First-principles data

According to PBEsol on r2SCAN+rVV10 geometries, the 6-cation-layer unsupported (001) slab of anatase TiO2 (space group I41/amd) (2×2 cell, with 1 × (O replaced by 2 Cl) on each face per 57 Å² cell) (remark: not checked against measurements; these methods wrongly put other TiO2 phases below rutile) has an energy relative to the bulk rutile (P42/mnm) phase and free HCl and H2O at 0 K of 127.4 meV per cation and an energy of the crystal that it was cut from relative to the bulk rutile (P42/mnm) phase of -63.4 meV per cation.